Computed values

Task: estimate the r2SCAN result for Al4Mo3 (I4/mmm, #139).
Answer: mean atomic volume 15 Å^3/atom

Task: estimate the PBEsol+U result for NiRbO6I (P312, #149) (under an applied pressure of 6 GPa).
Answer: mean atomic volume 14 Å^3/atom

Task: estimate the OFR2 result for Sn2In3Ni4Sb (P3m1, #156).
Answer: near-Fermi-level density of states (DOS, window half-width ≈ 0.2 eV) 0.376 states/eV per atom

Q: What does PBEsol give for AlNi2Y2 (Immm, #71)?
A: The mean atomic volume is 18 Å^3/atom.

Q: What does r2SCAN give for CsRbV2N4 (F-43m) (-1.2% biaxial strain in the (001) plane)?
A: The mean atomic volume is 18 Å^3/atom.

Task: estimate the r2SCAN+rVV10 result for orthorhombic PbO (under an applied pressure of 2 GPa).
Answer: longest Pb bond length in the first coordination shell 2.460 angstrom and volume change -5.815 %

Q: What does BLYP give for Al2GeO2 (I4/mmm, #139)?
A: The near-Fermi-level density of states (DOS, window half-width ≈ 0.2 eV) is 0.274 states/eV per atom.

Q: What does LDA give for Pt3Ag5 (Cmmm) (+4.5% shear strain between [100] and [010])?
A: The near-Fermi-level density of states (DOS, window half-width ≈ 0.2 eV) is 0.481 states/eV per atom.

Task: estimate the SevenNet-0 (machine-learned potential) result for Sn3Ni4MgCa2 (P-4m2, #115) (remark: without LO-TO splitting).
Answer: highest-frequency Γ mode without LO–TO splitting 276 1/cm

Q: What does MACE-MPA-0 (machine-learned potential) give for GdOH (R-3m, #166)?
A: The enthalpy of formation is -2.3 eV per atom.

Q: What does PBEsol give for Hg3BeS2Se2 (R3m, #160) (remark: without LO-TO splitting)?
A: The highest-frequency Γ mode without LO–TO splitting is 588 1/cm.

When CuO (tenorite, C2/c) is measured, the formation enthalpy is -157.3 kJ/mol (298 K).
Task: estimate the LDA result for CuO (Cmce, #64) (optimized starting from the Cmca phase) (remark: doubtful: it includes the strain energy of another functional's geometry).
Answer: enthalpy of formation -0.6 eV per atom

Q: What does MACE-MPA-0 (machine-learned potential) give for Co8Ga (I4/mmm)?
A: The Hill shear modulus is 85.10 GPa, the E_Hill is 220.6 GPa, the single-crystal elastic constant C11 is 312.0 GPa, the single-crystal elastic constant C12 is 80.19 GPa, the single-crystal elastic constant C13 is 144.2 GPa and the single-crystal elastic constant C33 is 259.5 GPa.

Task: estimate the HSE06 result for GaAlIn2Se6 (P1, #1).
Answer: mean atomic volume 28 Å^3/atom

Task: estimate the HSE06 result for Sc4SiGeO10 (I-4m2, #119) (shear strain of +4.5% between the [110] and [001] directions).
Answer: calculated VBM–CBM gap 4.6 eV

Task: estimate the PBEsol result for Zn4P (Pm-3m, #221).
Answer: near-Fermi-level density of states (DOS, window half-width ≈ 0.2 eV) 0.368 states/eV per atom, single-crystal elastic constant C11 120.5 GPa, single-crystal elastic constant C12 13.54 GPa and single-crystal elastic constant C44 -10.25 GPa